Simulation summary

formula & symmetry & case & functional & result \\
\hline
In2GaAs3 & C2/m & -1% biaxial strain in the (001) plane & PBEsol & longest distance from Ga to its first shell of neighbours 3.286 Å; strain normal to the (001) plane 0.564 % \\
Cr4Fe2AlGa & Pmmn & - & r2SCAN & longest distance from Ga to its first shell of neighbours 2.857 Å \\
Ga$_6$Co$_5$ & #71 & -2% strain applied along the [100] axis & r2SCAN & longest distance from Ga to its first shell of neighbours 3.036 Å; mean transverse strain 0.558 % \\
GaAlLi$_2$K$_4$P$_4$ & #23 & -1.5% (001) biaxial strain & HSE06 & longest distance from Ga to its first shell of neighbours 2.431 Å; strain normal to the (001) plane 1.293 % \\